First-principles data

[r2SCAN+rVV10] (2×2)-O/Ir(111), 0.25 ML in fcc hollow sites, gain peak (mostly the C-H stretch of CH bonded to two C and Ru) in the infrared difference spectrum (after less before, reacting groups only, field normal to the surface, 20 cm-1 line width) of the step RuCp2 → Ru(C5H5)* + C5H5*, A_cell = 1.0 nm² (remark: such values missed their lab check in r2SCAN+rVV10; the product may have lower forms): ω_harm = 3234 1/cm
[r2SCAN-D4/SMD//B3LYP-D4] the aqueous cleavage of the Si-C bond of SiF3-CH2F (a cluster model of a low-k film, as made or after a plasma) by HF2⁻, 3 further explicit waters, etchant at 1 mol/L, associative path (remark: this method missed its lab check; no saddle was found, so a constrained structure stands in for it): ΔG_TS1 referenced to the separate reactants (Si–F bond making and H transfer, T = 25 °C) = 26.0 kJ mol⁻¹
[r2SCAN ΔSCF on r2SCAN+rVV10 geometries] hydroxylated m-HfO2(001) slab with 7.6 bridge-bonded OH per nm² of surface, C atom (in C2H5Zn; bonded to 3 H and C) of the adsorbed product of the step O-H* + ZnEt2 → O-ZnEt* + C2H6, coverage = 0.95/nm2 (remark: its lab check passed, but had no case like this; the product may have lower forms): C 1s binding energy (referenced to the vacuum level of the adsorbate-free surface, calibrated to one measured line) = 289.36 eV
[ωB97M-V/SMD//B3LYP-D4] Ge(OH)2F-SiH3 + CH3C(O)OOH reaction in water (Ge-Si bond oxidation, cluster model of SiGe), multistep oxidation in 1 M etchant with 3 extra explicit solvent waters (remark: this method missed its lab check; ωB97M-V's barriers for Ge and SiGe are far above those from measured etch rates): ΔG‡(25 °C, largest rise from reactants or any earlier minimum) = 66.8 kJ mol⁻¹, log10 of the per-bond transition state theory rate in s⁻¹ at 25 °C in 1 M etchant = 1.1, log10 of the bimolecular Eyring rate constant per bond (L mol⁻¹ s⁻¹, 25 °C, dilute limit) = 1.1
[r2SCAN with semicore states] a-InGaZnO (In:Ga:Zn = 1:2:1), Zn atom (bonded to 4 O at 1.89 to 2.44 Å), no defects, quench #6 (remark: such values missed their lab check; a learned potential made the glass): ⁶⁷Zn quadrupolar coupling constant C_Q = 41.7 MHz
[HSE06] β-Ga2O3 (C2/m), Ca on Ga's site next to Fe on Ga's site, charge +1, spin 3/2, on the Ga site with 6 O at a mean 2.00 Å and the Ga site with 6 O at a mean 2.00 Å, about C1 symmetry, nucleus: O with 1 Fe at 1.87 Å and 2 Ga at 1.89 to 1.93 Å, 1.87 Å from the atom with the most spin (remark: the ground state is unsure): local p-channel spin population (PAW-sphere projection) = 0.021 electrons
[r²SCAN] amorphous In-Ga-O with In:Ga = 1:2, Ga atom (bonded to 5 O; 2.82 Å from the defect) at interstitial H (charge -1; as H on metal; nearest metals Ga at 1.5 Å, In at 2.7 Å, Ga at 2.8 Å, Ga at 3.5 Å and Ga at 3.6 Å) (remark: such values missed their lab check; a learned potential made the glass; usually not the lowest form at this charge; includes a lasting rearrangement of the glass): ⁷¹Ga QCC (C_Q) = 16.4 MHz, EFG asymmetry parameter η = 0.62
[RPBE//rev-vdW-DF2] the reaction HCOOH* → COOH* + H* on Ru(0001) precovered with 1.9 (MeCp) per nm², 1.59 nm² cell (remark: the clean surface's cell may differ in width): change in apparent activation energy relative to the clean surface, both measured from the gas phase = 0.14 eV
[r²SCAN] RuSi (ruthenium monosilicide) (Pm-3m), tantalum at the silicon position, rich limits from the elemental reference phases or the onset of spontaneous vacancy formation, neglecting secondary compound phases (remark: not checked against measurements; may not be converged with the cell's size): dissolution energy of Ta from bulk Ta (Ru-rich) = 0.47 eV, dissolution energy of Ta from bulk Ta (Si-rich) = 0.74 eV
[ωB97M-V//ωB97X-D3(BJ)] gas-phase ligand exchange Mo(CH2CHCH2)Cp(CO)2 + BCl3 → MoCpCl(CO)2 + BCl2CH2CHCH2: Eckart tunneling correction factor for the highest transition state at 100 °C = 1, Eckart tunneling correction factor for the highest transition state at 200 °C = 1, Eckart tunneling correction factor for the highest transition state at 300 °C = 1, Eckart tunneling correction factor for the highest transition state at 400 °C = 1
[r2SCAN molecular dynamics] WSe2 (tungsten diselenide), W primary knock-on atom (PKA), 2H polytype, 6-fold Se-coordinated, 150-atom supercell at 0 K, r2SCAN+rVV10 lattice constants, recoil ~3° off a bond axis, pointing away from that neighbour, 42° from the nearest bond direction, 47° from the c axis, impact parameter 1.4 Å to the Se atom 3.9 Å ahead, single trajectory at a 24.8 eV recoil: E_pot(t = 9.71 fs) − E_pot(perfect crystal) = 2.74 eV, E_pot(t = 14.47 fs) − E_pot(perfect crystal) = 5.44 eV, E_pot(t = 19.65 fs) − E_pot(perfect crystal) = 7.91 eV, E_pot(t = 28.6 fs) − E_pot(perfect crystal) = 8.57 eV, E_pot(t = 42.31 fs) − E_pot(perfect crystal) = 8.50 eV, E_pot(t = 64.35 fs) − E_pot(perfect crystal) = 14.32 eV
[r2SCAN+rVV10] Si0.5Ge0.5(100) with each dimer bearing OH at its Si end and H at its Ge end, on alternating sides from dimer to dimer along the row, band of the bend of OH bonded to Si (mixed with the Si-O stretch of OH bonded to Si; motion of the slab's own bonds; one mode per cell) at the reacting site after the step O-H* + Hf(NMe2)4 → O-Hf(NMe2)3* + HNMe2, A_cell = 1.2 nm² (remark: one random arrangement of the alloy; the product may have lower forms): ω_harm = 886 1/cm
[r²SCAN] Si at the Σ5 (310)[001] symmetric tilt grain boundary in bcc Ta, one solute atom per 1.04 nm² (remark: not checked against measurements; the host has moments that may be an artifact; the cut leaves faces that lie above the crystal's plain ones): solute segregation energy at the as-cleaved fracture surface, no redistribution to more stable sites, relative to a substitutional site in bulk Ta (negative means attraction to the surface) = -1.83 eV
[PBEsol ΔSCF on r2SCAN+rVV10 geometries] TaN(100) (cubic, clean, distorted), C atom (in C6H18N3Sn; bonded to 3 H and N; one of 6 alike) of reacted Sn(NMe2)4 (split into C6H18N3Sn (on Ta) and C2H6N (on Ta)), coverage = 0.65/nm2 (remark: its lab check passed, but had no case like this; the thin slab distorts; the surface is metastable, as it has a lower form; the slab is probably too thin, so it may be 0.4 eV off; other products may be lower): C 1s binding energy (referenced to the Fermi level, calibrated to one measured line) = 286.04 eV
[HISS] H at an interstitial site in amorphous In-Sn-Zn oxide (In:Sn:Zn = 1:1:1 at. ratio), model 4 (150 atoms/cell) (remark: a learned potential made the glass; not checked against measurements): (+1/-1) CTL below the CBM (minimum-energy site for each charge, hydridic H only at -1) = -0.94 eV, energy separation E_C − E_T for the +1/-1 transition between the lowest-energy sites of the two charge states = -0.43 eV
[r2SCAN on HSE06 geometries] HfZrO4 (Pc), Co on Hf's site, polar orthorhombic phase, Hf and Zr in alternate (001) planes, charge -3, spin 1, about C1 symmetry, nucleus: Zr with 7 O at 1.97 to 2.29 Å, 3.15 Å from the atom with the most spin (remark: hardly checked against measurements for such a metal; the isotropic part is numerically unsure by about 3 MHz; the isotropic part lacks core polarization; in a test radical the isotropic part was over 25% off the all-electron value): ⁹¹Zr isotropic hyperfine coupling constant = -1.54 MHz